First-principles data

1. a-InGaZnO (In:Ga:Zn = 2:1:2) with one O atom replaced by N, n-type limit (EF at the CBM), chemical potentials set by ½N2 and ½O2, original first shell of the O site: Zn at 1.98 Å, In at 2.08 and 2.09 Å: DD-PBE0 (remark: a learned potential made the glass; not checked against measurements, and a related check on crystals missed; one site in one model) formation energy in charge state +1 5.78 eV, formation energy in charge state -1 3.63 eV
2. Ta [Im-3m], free-standing 1.87 nm thick (110) film, 8-layer slab at 300 K, current in the [1-1-1] direction: PBEsol on rescaled r2SCAN geometries (remark: not checked against measurements) Sharvin conductance per unit width 33.3 G₀/nm, G_ballistic/A 1.39 ×10¹⁵ S/m², ballistic G/A as a fraction of the bulk value 0.771, conductivity relative to bulk at the same constant relaxation time 0.612
3. MeCHO adsorbed on amorphous Si2N2O with 1.7 NH2, 3.4 OH and 3.4 NH per nm², coverage 0.85 per nm², reacted: C2H6NO (with NH2 from the surface, on Si): r2SCAN+rVV10 (remark: not checked against measurements; one small patch, and a learned potential made the glass; the surface is metastable, as it has a lower form; other products may be lower) adsorption energy with surface reaction, referenced to the gas-phase molecule (exothermic negative) -1.35 eV
4. gaseous SiHBr3, name: tribromosilane: r2SCAN-D4//ωB97X-D3(BJ) adiabatic ionisation energy 10.13 eV
5. alpha-AlF3 [R-3c], tungsten interstitial: DD-RSH-CAM (remark: a lower state may be missing; this method missed its lab check on levels) full width at half maximum of the emission band at 300 K for electron capture at charge +3 1.03 eV
6. oxygen vacancy in amorphous Ga2O3, sample #3, 180 atoms: r2SCAN + transition-state theory (remark: a learned potential made the glass; not checked against measurements) log₁₀ D_eff (cm² s⁻¹) at 100 °C, accounting for trapping in charge state 0, with the Fermi level at the conduction-band minimum -25.1, log₁₀ D_eff (cm² s⁻¹) at 200 °C, accounting for trapping in charge state 0, with the Fermi level at the conduction-band minimum -20.1, log₁₀ D_eff (cm² s⁻¹) at 300 °C, accounting for trapping in charge state 0, with the Fermi level at the conduction-band minimum -16.8, log₁₀ D_eff (cm² s⁻¹) at 400 °C, accounting for trapping in charge state 0, with the Fermi level at the conduction-band minimum -14.5
7. Al-site Ru at the [1-10] symmetric tilt Σ3 (112) grain boundary in CsCl-type NiAl, replacing the most tightly squeezed aluminum atom, one solute atom for every 0.80 nm²: DFT-r2SCAN (remark: not checked against measurements; the solute has traded sites with a host atom; the solute relaxes over 1 Å off that site) segregation energy from substitutional solution in the NiAl bulk (negative when the solute is bound) -1.01 eV
8. intermetallic Ba5Ga5Pb [P-6m2], r²SCAN geometry: PBEsol + Boltzmann transport with a constant relaxation time (remark: the same calculation in r2SCAN missed its lab check on Hall coefficients for a constant mean free path; may not be converged) 295 K ordinary Hall coeff. (low field, B along a, − for electrons, + for holes) 12.9 ×10⁻¹⁰ m³/C, ordinary Hall coefficient R0 in the low-field limit (T = 295 K, H ∥ c, negative for electrons) -11.0 ×10⁻¹⁰ m³/C, directionally averaged low-field Hall coefficient R0 at T = 295 K 4.92 ×10⁻¹⁰ m³/C
9. missing O atom with H added, near the boundary of amorphous HfO2 on amorphous InGaZn4O7, in the amorphous InGaZn4O7, 2.7 Å away from interface 1: DFT-HSE06 (remark: one site in one model; includes a wider rearrangement of the stack; a lower structure may be missing; the passivant doesn't stay bonded at the defect; not checked against measurements) Eb (positive if bound) vs. interstitial H 5.8 Å into amorphous InGaZn4O7, EF at the valence band maximum of amorphous InGaZn4O7 0.31 eV, EB, positive when bound, relative to interstitial H 5.8 Å deep in amorphous InGaZn4O7, EF = E_CBM of amorphous InGaZn4O7 0.31 eV
10. free pair of neutral thallium and bismuth atoms, lowest-lying state found, measured from the free-atom dissociation limit: scalar-relativistic r2SCAN (remark: not checked against measurements) two-body interaction energy at 1 Å separation 442.8 eV, two-body interaction energy at 1.1 Å separation 283.1 eV
11. the reaction SiBr3Cl* → SiBr2Cl* + Br* on Si-terminated TiSi(210) (axes b < c < a): harmonic transition-state theory on RPBE//rev-vdW-DF2 (remark: the saddle is mainly another motion than the bond's breaking; the reactant is unbound in this method, so this means little) log10 kf(200 °C) in s⁻¹ 9.6, log10 kf(300 °C) in s⁻¹ 10.1, log10 kf(400 °C) in s⁻¹ 10.4
12. alpha-quartz O2Si, carbon–carbon complex (C_{O}–C_{O}), in the q = 0 charge state: DFT-r2SCAN (remark: such values missed their lab check) initial-state EB(defective) − EB(pristine) for O 1s, averaged over 2 atoms 3.7 Å from the defect center 0.01 eV, initial-state O 1s core-level binding energy shift relative to the pristine crystal for an atom 4.0 Å from the defect center 0.07 eV, initial-state O 1s core-level binding energy shift relative to the pristine crystal for an atom 4.3 Å from the defect center 0.14 eV